Formula & Space group & Case & Functional & Result & experiment \\
\hline
Cu2Ni2Co & R3m, #160 & - & PBEsol & a-axis lattice constant 2.467 Å; c-axis length 30.49 Å; D_calc 9.407 g/cm³; average nearest-neighbor distance ⟨dNN⟩ 2.447 Å; distance from cobalt to the closest atom in its first coordination shell 2.418 Å; longest Co–neighbour distance in the first coordination sphere 2.518 Å & - \\
manganese(II) sulfide & Cmc21, #36 & - & PBEsol & a-axis lattice constant 3.819 Å; b-axis lattice constant 6.406 Å; c-axis length 6.337 Å; D_calc 3.727 g/cm³; average nearest-neighbor distance ⟨dNN⟩ 2.317 Å; distance from sulfur to the closest atom in its first coordination shell 2.317 Å & MnS (alabandite, Fm-3m): density = 4.05 g/cm³ (given as specific gravity, natural mineral) \\
In4N3As & Pmm2, #25 & - & r²SCAN & a-axis lattice constant 3.696 Å; b-axis lattice constant 7.538 Å; c-axis length 5.230 Å; D_calc 6.567 g/cm³; average nearest-neighbor distance ⟨dNN⟩ 2.236 Å & - \\
Hg3S2Te & C2 & +2.4% biaxial strain in the (100) plane & PBE+D3(BJ) & a-axis lattice constant 7.510 Å; b-axis lattice constant 4.317 Å; c-axis length 9.918 Å; D_calc 8.198 g/cm³; average nearest-neighbor distance ⟨dNN⟩ 2.460 Å; distance from mercury to the closest atom in its first coordination shell 2.384 Å & - \\
Ni5Co5HfCa & Cmm2, #35 & - & LDA & a-axis lattice constant 4.712 Å; b-axis lattice constant 8.103 Å; c-axis length 7.676 Å; D_calc 9.143 g/cm³; average nearest-neighbor distance ⟨dNN⟩ 2.378 Å & - \\
willemite-II silicon nitride & - & - & PBEsol & a-axis lattice constant 6.455 Å; D_calc 3.465 g/cm³; average nearest-neighbor distance ⟨dNN⟩ 1.747 Å & Si3N4 (phase not stated): density = 3.2 g/cm³ (fiber) \\
PtEuLi4 & Pmma, #51 & - & PBE+U & a-axis lattice constant 6.623 Å; b-axis lattice constant 4.725 Å; c-axis length 7.949 Å & - \\
HfZrCl8 & P2 & +1% biaxial strain in the (100) plane & PBE+D3(BJ) & a-axis lattice constant 6.182 Å; b-axis lattice constant 7.445 Å; c-axis length 6.370 Å; D_calc 3.321 g/cm³; average nearest-neighbor distance ⟨dNN⟩ 2.389 Å; distance from chlorine to the closest atom in its first coordination shell 2.320 Å & - \\